When NaAgSe (P4/nmm) is calculated with r2SCAN + spin-orbit coupling, the magnitude of the valence-band spin splitting is 0.00 meV, the valence-band spin-splitting coefficient α is 0.00 eV Å, the conduction-band spin splitting is 0.00 meV and the conduction-band spin-splitting coefficient α is 0.00 eV Å.

When La8NiRuRh2 (P2/m) is calculated with DFT (r2SCAN), the density of states at the Fermi energy is 0.89 per eV per atom.

When NaSr2InCl6 (R3) is calculated with r2SCAN+rVV10, the NN Na–Cl separation is 2.82 Å, the NN Sr–Cl separation is 2.85 Å and the NN In–Cl separation is 3.06 Å.

When Heusler Fe2VAl is calculated with DFT (r2SCAN), the enthalpy of formation is -0.26 eV per atom.

We ran r2SCAN+rVV10 on Au2O(TeO3)2 (Pba2) and found that its V/N is 14.7 Å^3/atom.

When BaLaPt8B2 (P6/mmm) is calculated with DFT (r2SCAN), the ε′(633 nm) is 1.8 and the imaginary dielectric function ε2(633 nm) is 21.

When LiGaPaBr6 (P-31c) is calculated with r2SCAN+rVV10, the conduction-band effective mass parallel to the ab plane is 22 m₀ and the electron effective mass along c is 29 m₀.

When ZrRu3B2 (P6/mmm) is calculated with DFT (r2SCAN), the wavelength at the reflectance minimum is 650 nm and the reflectivity at the bottom of the spectral dip is 44 %.